Calculated properties

LAK on r2SCAN geometries gives an O atom (bonded to 1 Ga and 2 Zn; 3.63 Å from the defect) at an O vacancy holding two H (charge 0; as two H on metals; the missing O was bonded to 1 In, 1 Ga and 1 Zn; nearest metals Zn at 2.1 Å, Ga at 2.2 Å, In at 2.6 Å, Ga at 2.8 Å and Zn at 3.1 Å) in non-crystalline In–Ga–Zn oxide with [In]:[Ga]:[Zn] = 1:4:1 (remark: such values missed their lab check; a learned potential made the glass) a ¹⁷O C_Q of -3.37 MHz.
DFT (r2SCAN) predicts that an O atom (bonded to 1 In and 2 Ga; to 2 In and 2 Ga without the defect; 2.74 Å from the defect) at interstitial H (charge -1; as H on metal; nearest metals Ga at 1.6 Å, In at 2.1 Å, In at 2.6 Å, In at 3.2 Å and In at 3.5 Å) in amorphous In-Ga oxide (In:Ga = 2:1) (remark: such values missed their lab check; a learned potential made the glass; usually not the lowest form at this charge; the sign means little, as η is near 1) has a ¹⁷O C_Q of 4.13 MHz and an asymmetry parameter η of the electric field gradient tensor of 0.98.
DFT (r2SCAN) gives an O atom (bonded to 2 In and 2 Zn; 3.53 Å from the defect) at interstitial H (charge +1; as a hydroxyl; nearest metals Zn at 2.4 Å, Ga at 2.6 Å, Zn at 2.6 Å, Zn at 2.7 Å and In at 2.8 Å) in non-crystalline In–Ga–Zn oxide with [In]:[Ga]:[Zn] = 5:1:6 (remark: such values missed their lab check; a learned potential made the glass) a ¹⁷O C_Q of -1.99 MHz and an asymmetry parameter η of the electric field gradient tensor of 0.14.
LAK on r2SCAN geometries predicts that an O atom (bonded to 1 In and 2 Ga; 3.98 Å from the defect) at interstitial H (charge -1; as a hydroxyl; nearest metals Ga at 2.4 Å, In at 2.6 Å, Ga at 2.7 Å, Ga at 2.9 Å and Ga at 2.9 Å) in amorphous In-Ga oxide (In:Ga = 1:5) (remark: such values missed their lab check; a learned potential made the glass; metals trap two of the electrons, and in HSE06 such forms are almost never as stable as charge +1) has a ¹⁷O C_Q of 4.24 MHz.
HSE06 on r2SCAN geometries predicts that an O atom (bonded to 2 In and 2 Zn; 3.27 Å from the defect) at an O vacancy holding two H (charge +2; as one H on metal and a hydroxyl; the missing O was bonded to 1 Ga and 3 Zn; nearest metals Zn at 1.9 Å, Zn at 2.0 Å, Zn at 2.3 Å, Ga at 3.1 Å and Zn at 3.4 Å) in amorphous In-Ga-Zn oxide (In:Ga:Zn = 2:1:3) (remark: such values missed their lab check; a learned potential made the glass) has a ¹⁷O C_Q of 1.55 MHz.
DFT (r2SCAN) predicts that an O atom (bonded to 1 In, 1 Ga and 2 Zn; 2.90 Å from the defect) at an O vacancy (charge +2; the missing O was bonded to 1 In, 2 Ga and 1 Zn; nearest metals In at 2.1 Å, Zn at 2.3 Å, Ga at 2.4 Å, Ga at 2.4 Å and In at 2.8 Å) in non-crystalline In–Ga–Zn oxide with [In]:[Ga]:[Zn] = 1:3:2 (remark: such values missed their lab check; a learned potential made the glass) has a ¹⁷O C_Q of -2.10 MHz and an asymmetry parameter η of the electric field gradient tensor of 0.75.
HSE06 on r2SCAN geometries predicts that an O atom (bonded to 3 Ga at 1.89 to 1.91 Å) in amorphous gallium zinc oxide with an atomic Ga:Zn ratio of 5:1 (defect-free, quenched sample 4) (remark: such values missed their lab check; a learned potential made the glass) has a ¹⁷O C_Q of 6.26 MHz.
DFT (r2SCAN) gives an O atom (bonded to 1 In and 3 Zn; 3.73 Å from the defect) at an O vacancy with one H 2.5 Å away (charge -1; as H on metal; the missing O was bonded to 1 In and 3 Zn; the metals nearest to the vacant site are Zn at 1.5 Å, Zn at 1.7 Å, In at 2.1 Å, Zn at 2.1 Å and Zn at 3.1 Å) in amorphous In-Zn oxide (In:Zn = 1:3) (remark: such values missed their lab check; a learned potential made the glass; it may ionize in a larger cell; metals trap two of the electrons, and in HSE06 such forms are almost never as stable as charge +1) a ¹⁷O C_Q of 3.28 MHz and an asymmetry parameter η of the electric field gradient tensor of 0.34.
DFT (r2SCAN) gives an O atom (bonded to 3 In at 2.07 to 2.31 Å) in amorphous In-Ga-Zn oxide (In:Ga:Zn = 10:1:1) (defect-free, quenched sample 7) (remark: such values missed their lab check; a learned potential made the glass) a ¹⁷O C_Q of 4.57 MHz and an asymmetry parameter η of the electric field gradient tensor of 0.02.
DFT (r2SCAN) gives an O atom (bonded to 4 In; 3.56 Å from the defect) at interstitial H (charge +1; as a hydroxyl; nearest metals Zn at 2.5 Å, In at 2.6 Å, In at 2.7 Å, In at 2.9 Å and In at 3.1 Å) in amorphous indium zinc oxide with an atomic In:Zn ratio of 5:1 (remark: such values missed their lab check; a learned potential made the glass) a ¹⁷O C_Q of 1.95 MHz and an asymmetry parameter η of the electric field gradient tensor of 0.86.
HSE06 on r2SCAN geometries predicts that an O atom (bonded to 1 In, 1 Ga and 1 Zn; 3.04 Å from the defect) at an O vacancy holding two H (charge +2; as one H on metal and a hydroxyl; the missing O was bonded to 1 In, 1 Ga and 1 Zn; nearest metals Zn at 1.9 Å, Ga at 2.1 Å, In at 2.9 Å, Ga at 3.3 Å and Ga at 3.3 Å) in non-crystalline In–Ga–Zn oxide with [In]:[Ga]:[Zn] = 1:2:1 (remark: such values missed their lab check; a learned potential made the glass) has a ¹⁷O C_Q of 6.14 MHz.
HSE06 on r2SCAN geometries gives an O atom (bonded to 1 Ga and 2 Zn at 1.82 to 1.92 Å) in amorphous gallium zinc oxide with an atomic Ga:Zn ratio of 1:1 (defect-free, quenched sample 4) (remark: such values missed their lab check; a learned potential made the glass) a ¹⁷O C_Q of 5.12 MHz.
LAK on r2SCAN geometries gives an O atom (bonded to 4 In; 2.40 Å from the defect) at an O vacancy holding two H (charge 0; as two H on metals; the missing O was bonded to 3 In and 1 Ga; nearest metals In at 2.1 Å, Ga at 2.2 Å, In at 2.3 Å, In at 2.4 Å and In at 3.3 Å) in amorphous In-Ga oxide (In:Ga = 3:1) (remark: such values missed their lab check; a learned potential made the glass) a ¹⁷O C_Q of 3.52 MHz.
DFT (r2SCAN) gives an O atom (bonded to 2 Ga and 2 Zn; 3.27 Å from the defect) at an O vacancy with one H 2.1 Å away (charge -1; as H on metal; the missing O was bonded to 2 In, 1 Ga and 1 Zn; the metals nearest to the vacant site are In at 1.3 Å, In at 2.1 Å, Ga at 2.3 Å, Zn at 2.7 Å and Ga at 3.4 Å) in a-InGaZnO₄ cooled at a rate of 3 × 10¹² K/s (remark: such values missed their lab check; a learned potential made the glass; metals trap two of the electrons, and in HSE06 such forms are almost never as stable as charge +1) a ¹⁷O C_Q of 2.65 MHz and an asymmetry parameter η of the electric field gradient tensor of 0.64.
DFT (r2SCAN) gives an O atom (neighbours Zn at 1.88 Å (which has 4 O), Zn at 1.89 Å (3 O), Zn at 1.91 Å (4 O); 3.21 Å from the defect) at an O vacancy (charge 0; the missing O was bonded to 1 Ga and 3 Zn; nearest metals Zn at 1.6 Å, Zn at 1.7 Å, Ga at 1.8 Å, Zn at 2.3 Å and Zn at 3.5 Å) in amorphous gallium zinc oxide with an atomic Ga:Zn ratio of 1:2 (remark: such values missed their lab check; a learned potential made the glass) a ¹⁷O C_Q of 4.62 MHz and an asymmetry parameter η of the electric field gradient tensor of 0.34.
LAK on r2SCAN geometries gives an O atom (of a hydroxyl; neighbours Zn at 2.09 Å (which has 5 O), In at 2.13 Å (5 O), In at 2.49 Å (5 O); H at 1.002 Å; 1.0 Å from the defect) at interstitial H (charge -1; as a hydroxyl; nearest metals Zn at 2.3 Å, Zn at 2.4 Å, In at 2.5 Å, Zn at 2.7 Å and Ga at 2.8 Å) in non-crystalline In–Ga–Zn oxide with [In]:[Ga]:[Zn] = 5:1:3 (remark: such values missed their lab check; a learned potential made the glass; the structure isn't a minimum in HSE06; it may ionize in a larger cell; metals trap two of the electrons, and in HSE06 such forms are almost never as stable as charge +1; includes a lasting rearrangement of the glass; the sign means little, as η is near 1) a ¹⁷O C_Q of -4.13 MHz and an asymmetry parameter η of the electric field gradient tensor of 0.90.
HSE06 on r2SCAN geometries predicts that an O atom (bonded to 3 In and 1 Zn at 2.01 to 2.26 Å) in amorphous In-Zn oxide (In:Zn = 2:1) (defect-free, quenched sample 6) (remark: such values missed their lab check; a learned potential made the glass) has a ¹⁷O C_Q of 2.27 MHz.
DFT (r2SCAN) predicts that an O atom (bonded to 1 In and 3 Zn; 1.93 Å from the defect) at interstitial H (charge -1; as a hydroxyl; nearest metals Zn at 2.2 Å, Zn at 2.3 Å, Zn at 2.4 Å, Zn at 2.4 Å and Zn at 2.5 Å) in amorphous indium zinc oxide with an atomic In:Zn ratio of 1:5 (remark: such values missed their lab check; a learned potential made the glass; metals trap two of the electrons, and in HSE06 such forms are almost never as stable as charge +1; includes a lasting rearrangement of the glass) has a ¹⁷O C_Q of 1.39 MHz and an asymmetry parameter η of the electric field gradient tensor of 0.40.
DFT (r2SCAN) predicts that an O atom (bonded to 3 In and 1 Ga; 3.28 Å from the defect) at an O vacancy with one H 2.6 Å away (charge -1; as H on metal; the missing O was bonded to 3 In; the metals nearest to the vacant site are In at 1.7 Å, In at 1.8 Å, In at 2.3 Å, In at 3.1 Å and Ga at 3.4 Å) in amorphous In-Ga-Zn oxide (In:Ga:Zn = 2:1:1) (remark: such values missed their lab check; a learned potential made the glass; it may ionize in a larger cell; metals trap two of the electrons, and in HSE06 such forms are almost never as stable as charge +1) has a ¹⁷O C_Q of -2.15 MHz and an asymmetry parameter η of the electric field gradient tensor of 0.61.
HSE06 on r2SCAN geometries gives an O atom (bonded to 1 In and 2 Ga at 1.94 to 2.04 Å) in amorphous indium gallium oxide with an atomic In:Ga ratio of 1:1 (defect-free, quenched sample 7) (remark: such values missed their lab check; a learned potential made the glass) a ¹⁷O C_Q of 5.91 MHz.
DFT (r2SCAN) gives an O atom (bonded to 3 Ga at 1.84 to 1.90 Å) in amorphous Ga-Zn oxide (Ga:Zn = 2:1) (defect-free, quenched sample 8) (remark: such values missed their lab check; a learned potential made the glass) a ¹⁷O C_Q of 4.34 MHz and an asymmetry parameter η of the electric field gradient tensor of 0.53.
LAK on r2SCAN geometries predicts that an O atom (bonded to 1 Ga and 3 Zn; 3.14 Å from the defect) at an O vacancy holding one H (charge +1; as H on metal; the missing O was bonded to 1 Ga and 3 Zn; nearest metals Zn at 2.0 Å, Zn at 2.2 Å, Ga at 2.3 Å, Zn at 2.7 Å and Zn at 3.3 Å) in non-crystalline In–Ga–Zn oxide with [In]:[Ga]:[Zn] = 2:1:2 (remark: such values missed their lab check; a learned potential made the glass; the sign means little, as η is near 1) has a ¹⁷O C_Q of -2.82 MHz.
DFT (r2SCAN) gives an O atom (bonded to 3 In; 2.95 Å from the defect) at interstitial H (charge -1; as a hydroxyl; nearest metals In at 2.5 Å, In at 2.6 Å, In at 2.8 Å, In at 2.9 Å and In at 3.0 Å) in In₂O₃ (amorphous) (remark: such values missed their lab check; a learned potential made the glass; it may ionize in a larger cell; metals trap two of the electrons, and in HSE06 such forms are almost never as stable as charge +1; includes a lasting rearrangement of the glass; the sign means little, as η is near 1) a ¹⁷O C_Q of 3.58 MHz and an asymmetry parameter η of the electric field gradient tensor of 0.95.
HSE06 on r2SCAN geometries predicts that an O atom (bonded to 3 In and 1 Zn; 3.26 Å from the defect) at interstitial H (charge +1; as a hydroxyl; nearest metals In at 2.7 Å, In at 2.8 Å, Zn at 2.9 Å, Zn at 2.9 Å and Ga at 3.1 Å) in non-crystalline In–Ga–Zn oxide with [In]:[Ga]:[Zn] = 1:1:2 (remark: such values missed their lab check; a learned potential made the glass) has a ¹⁷O C_Q of 3.01 MHz.